DFT results

compound  space group  case  theory  remark  result
MnFe3Al4  P4/mmm, #123  -  r2SCAN  -  density of states within about 0.4 eV of the Fermi energy 0.663 states/eV per atom; spin polarization P close to the Fermi level -20.89 %; largest single-site spin moment (m_max) 2.941 μ_B
Zr2AsN  -  slab cut parallel to the (110) plane, thickness ≈ 8 Å, indexed as {100} in the underlying cubic cell  r2SCAN  -  density of states within about 0.2 eV of the Fermi energy 0.481 states/eV per atom
Al4Zr2C5  R-3m, #166  substitutional Na on the Zr site, 1-in-6 replacement  HSE06  -  density of states within about 0.4 eV of the Fermi energy 0.284 states/eV per atom
SrNi3Si2  P6_3/mmc, #194  neutral Ni-on-Si antisite defect, 36-atom host supercell, chemical potentials taken from the elemental phases  HSE06  doubtful: it includes the strain energy of another functional's geometry  ΔE_f 2.4 eV
In2GaSe2S  P3m1, #156  substitutional Br on the Se site (site 2 of 4), 1-in-16 replacement  HSE06+D3(BJ)  doubtful: it includes the strain energy of another functional's geometry  substitutional energy 0.8 eV
TaVN(11-20) surface  P3m1, #156  6.0 Å thin film  r2SCAN+SOC  -  density of states within about 0.2 eV of the Fermi energy 0.793 states/eV per atom
Ti3Cu2Ga  P4/mmm, #123  -  mBEEF  doubtful: it includes the strain energy of another functional's geometry  formation energy per atom -0.2 eV per atom
ReTe2  P-1, #2  ultrathin sheet, 1-layer slab  r2SCAN+D3(BJ)  -  computed E_g 1.1 eV
YCuIn  P31m, #157  substitutional Au on the Cu site (next to 3 In and 6 Y), 1-in-9 replacement  MACE-MPA-0 (machine-learned potential)  -  substitutional energy -1.0 eV
FeRh2Se4  P-1  -  r2SCAN-L  -  largest single-site spin moment (m_max) 3.076 μ_B
Ti2Sb2TeSe  Imm2, #44  -  HSE06  -  density of states within about 0.4 eV of the Fermi energy 0.179 states/eV per atom
RbCuF3  -  slab cut parallel to the (100) plane, thickness ≈ 12 Å  LDA  -  density of states within about 0.2 eV of the Fermi energy 0.250 states/eV per atom